Computed values

With MS2, we obtain for P substituting for S (P(S)) in B1 magnesium monosulfide (1 in 27) a net spin moment of the cell of 1 μB and a largest spin moment on one atom of 0.256 μB. Calculations on a neutral Ti-on-Mn antisite in pyrophanite (MnTiO3) [R-3] (40-atom cell) with GGA-PBEsol yield a net spin moment of the cell of 3 μB and a largest spin moment on one atom of 4.217 μB. Calculations on a neutral missing Ge atom (v(Ge)) in trigermanium tetranitride (Ge3N4) [#220] (28-atom cell) with PBE+D3(BJ) yield a net spin moment of the cell of 4 μB and a largest spin moment on one atom of 0.769 μB. With GGA-PBEsol, we obtain for N substituting for O (N(O)) (next to 1 Pd) in Sr2PdO3 [#71] (1 in 15) a net spin moment of the cell of 1 μB and a largest spin moment on one atom of 0.395 μB. With PBE+D3(BJ), we obtain for P substituting for Se (P(Se)) (site 1 of 2) in W3MoS4Se4 [#187] (8.33% P) (remark: doubtful) a net spin moment of the cell of 0.122 μB and a largest spin moment on one atom of 0.015 μB. Calculations on a neutral Al vacancy (site 3 of 4) in a sheet of Al8Te4SeS3 (32-atom cell) with MS2 (remark: doubtful) yield a net spin moment of the cell of 0.333 μB and a largest spin moment on one atom of 0.069 μB. Calculations on Bi substituting for S (Bi(S)) (site 3 of 3) in Hf2TiS3Se3 [#156] (1 in 12) with GGA-PBEsol (remark: doubtful: the moment doesn't fit the electron count, so bands are partly filled on this k-mesh) yield a net spin moment of the cell of 0.514 μB and a largest spin moment on one atom of 0.142 μB. With GGA-PBEsol, we obtain for Pb substituting for Al (Pb(Al)) (4-fold site) in GaAlO3 [#8] (16.7% Pb) (remark: doubtful: the moment doesn't fit the electron count, so bands are partly filled on this k-mesh) a net spin moment of the cell of 0.715 μB and a largest spin moment on one atom of 0.157 μB. Calculations on Bi substituting for Zn (Bi(Zn)) (site 1 of 3) in BeZnO2 [#156] (1 in 12) with HSE (remark: doubtful) yield a net spin moment of the cell of 0.500 μB and a largest spin moment on one atom of 0.131 μB. With rVV10, we obtain for a neutral Te vacancy (site 2 of 4) in WMo3Te8 [P-6m2] (36-atom cell) a net spin moment of the cell of 2 μB and a largest spin moment on one atom of 0.460 μB. With PBE+D3(BJ), we obtain for a neutral missing O atom (v(O)) in MgPbO2 [#99] (32-atom cell) (remark: doubtful) a net spin moment of the cell of 0.217 μB and a largest spin moment on one atom of 0.019 μB. Calculations on a neutral N vacancy (site 2 of 8) in GeSi5N8 [Pm] (28-atom cell) with GGA-PBEsol yield a net spin moment of the cell of 0.968 μB and a largest spin moment on one atom of 0.201 μB. With GGA-PBE, we obtain for Au substituting for Pt in CoPtNiAl3 [C2/m] (1 in 4) (remark: doubtful) a net spin moment of the cell of 2.039 μB. Calculations on a neutral missing Ti atom (v(Ti)) in half-Heusler TiCoAs (24-atom cell) with mBJ yield a net spin moment of the cell of 2 μB and a largest spin moment on one atom of 0.836 μB. Calculations on Sr substituting for K (Sr(K)) in K2CaC2O6 [#166] (1 in 8) with LDA (remark: doubtful: the moment doesn't fit the electron count, so bands are partly filled on this k-mesh) yield a net spin moment of the cell of 0.750 μB and a largest spin moment on one atom of 0.133 μB. With PBE+D3(BJ), we obtain for a neutral missing W atom (v(W)) in WMoS4 [#160] (24-atom cell) (remark: doubtful: the moment doesn't fit the electron count, so bands are partly filled on this k-mesh) a net spin moment of the cell of 0.985 μB and a largest spin moment on one atom of 0.126 μB. Calculations on a neutral missing Cd atom (v(Cd)) (site 3 of 6) in Cd6SSe4Te [#156] (36-atom cell) with r²SCAN (remark: doubtful) yield a net spin moment of the cell of 0.222 μB and a largest spin moment on one atom of 0.027 μB. Calculations on Cu substituting for Zn (Cu(Zn)) in cubic zinc monosulfide (25% Cu) with PBE0 (remark: doubtful) yield a net spin moment of the cell of 0.111 μB and a largest spin moment on one atom of 0.035 μB. Calculations on Fe substituting for Ga (Fe(Ga)) (site 1 of 3) in Ga5AlN6 [#146] (20% Fe) with r²SCAN yield a net spin moment of the cell of 5 μB and a largest spin moment on one atom of 3.908 μB. Calculations on a neutral missing O atom (v(O)) (next to 3 Ti) in hafnium titanate (HfTiO4) [#8] (36-atom cell) with GGA-PBE yield a net spin moment of the cell of 0.000 μB and a largest spin moment on one atom of 0.179 μB. With r²SCAN, we obtain for a neutral missing As atom (v(As)) in chalcopyrite zinc germanium diarsenide (32-atom cell) (remark: doubtful: the moment doesn't fit the electron count, so bands are partly filled on this k-mesh) a net spin moment of the cell of 0.851 μB and a largest spin moment on one atom of 0.092 μB. With AM05, we obtain for a neutral Te-on-In antisite defect (Te(In)) in silver indium ditelluride (AgInTe2) [#122] (32-atom cell) (remark: doubtful) a net spin moment of the cell of 0.170 μB and a largest spin moment on one atom of 0.064 μB. Calculations on a neutral missing Ga atom (v(Ga)) (site 3 of 5) in Ga5As4Sb [#8] (30-atom cell) with WC (remark: doubtful) yield a net spin moment of the cell of 0.455 μB and a largest spin moment on one atom of 0.083 μB. Calculations on Se substituting for P (Se(P)) (next to 6 Ba and 3 Li) in LiBaP [#189] (16.7% Se) with GGA-PBE (remark: doubtful) yield a net spin moment of the cell of 0.375 μB and a largest spin moment on one atom of 0.015 μB. Calculations on a neutral Ga-on-Se antisite defect (Ga(Se)) (site 1 of 2) in InGa3Se2S2 [#156] (32-atom cell) with PBE+D3(BJ) (remark: doubtful: the moment doesn't fit the electron count, so bands are partly filled on this k-mesh) yield a net spin moment of the cell of 0.730 μB and a largest spin moment on one atom of 0.137 μB. Calculations on Bi substituting for Se (Bi(Se)) in a sheet of WSSe (25% Bi) with r²SCAN yield a net spin moment of the cell of 1 μB and a largest spin moment on one atom of 0.152 μB. With GGA-PBEsol, we obtain for Ca substituting for La (Ca(La)) in NaLaScNbO6 [#12] (1 in 4) a net spin moment of the cell of 1 μB and a largest spin moment on one atom of 0.083 μB. With GGA-PBEsol, we obtain for Ti substituting for In in InAlS3 [R3c] (1 in 6) a net spin moment of the cell of 1 μB and a largest spin moment on one atom of 0.598 μB. Calculations on Pt substituting for Au in Rb3Au3Sb2 [R-3m] (1 in 12) with GGA-PBEsol yield a net spin moment of the cell of 0.983 μB and a largest spin moment on one atom of 0.224 μB. With r²SCAN, we obtain for a neutral missing Zn atom (v(Zn)) (site 2 of 2) in Zn2GaAl3O8 [#8] (28-atom cell) a net spin moment of the cell of 2 μB and a largest spin moment on one atom of 0.330 μB. With GGA-PBEsol, we obtain for Sn substituting for As (Sn(As)) in arsenopyrite (iron arsenide sulfide) (25% Sn) (remark: doubtful) a net spin moment of the cell of 0.296 μB and a largest spin moment on one atom of 0.101 μB. Calculations on a neutral missing Zn atom (v(Zn)) (site 3 of 5) in Mg2Zn5O7 [#160] (42-atom cell) with r²SCAN+D4 yield a net spin moment of the cell of 1.986 μB and a largest spin moment on one atom of 0.356 μB.